orthorhombic RbKAu2 intermetallic (Amm2, no. 38), (0 1 0) facet, t_film = 9.3 Å
functional: GGA-PBEsol
remark: doubtful: the cells may differ in a second way, such as a distortion that only some of them made, so their differences needn't come from the stated change
γ_surf: 0.3 J/m^2

orthorhombic indium gallium aluminum antimonide (InGaAl3Sb5) (Imm2, no. 44)
functional: GGA-PBEsol
hole effective mass (harmonic mean over directions): 0.108 mₑ
arithmetic mean of the Voigt and Reuss shear moduli: 27.41 GPa
E_Hill: 69.74 GPa
Poisson's ratio (Voigt–Reuss–Hill average): 0.272
Vickers hardness (empirical model): 4.139 GPa

monoclinic sodium carbodiimide (Na2CN2) (C2/m, no. 12), (0 1 0) facet, t_film = 19.8 Å
functional: r²SCAN+rVV10
E_vac − E_CBM: 1.2 eV

hexagonal titanium diboride, bromine replacing boron (Br(B)), site fraction 1/16
functional: OFR2
density of states N(E) averaged over approximately EF ± 0.4 eV: 0.376 states/eV per atom

tetragonal magnesium aluminum tin arsenide (MgAl2SnAs4) (I-42m, no. 121)
functional: GGA-PBEsol
me*: 0.09 mₑ

tetragonal palladium indium germanide (Pd5InGe) (P4/mmm, no. 123), lithium replacing palladium (Li(Pd)) (12-fold site), site fraction 1/20
functional: HSE
substitution energy E_sub: -0.3 eV

rhombohedral cadmium aluminum tin oxide (CdAl2SnO6) (R3, no. 146), neutral antisite cadmium on the aluminum sublattice (Cd(Al)) (site 1 of 2), 40-atom host supercell
functional: r²SCAN
computed maximum gap around the Fermi energy: 2.529 eV
computed energy gap between occupied and unoccupied states: 0.000 eV

trigonal GaIn2NSb2 (11-20) surface (P3m1, no. 156), t_film = 8.2 Å
functional: r²SCAN
E_vac − E_CBM: 4.4 eV

zircon (ZrSiO4), arsenic replacing oxygen (As(O)), site fraction 1/32
functional: HSE
unit-cell parameter a: 6.698 Å
unit cell dimension c: 6.032 Å
⟨dNN⟩ at the dopant site: 2.133 Å
per-atom volume change ΔV/V0: 3.562 %

Ca2GaBi4 (I4/mmm), neutral Ga-on-Bi antisite, 28-atom cell
functional: GGA-PBEsol
density of states N(E) averaged over approximately EF ± 0.4 eV: 0.445 states/eV per atom

cubic potassium sodium antimonide (KNa2Sb) (Fm-3m, no. 225), (1 1 0) facet, t_film = 8.2 Å
functional: HSE
remark: doubtful: it includes the strain energy of another functional's geometry
γ_surf: 0.4 J/m^2

tetragonal InLi2SbSe4 (I-4m2, no. 119)
functional: PET-MAD-S 1.6 (machine-learned potential)
ΔHf: -0.8 eV atom⁻¹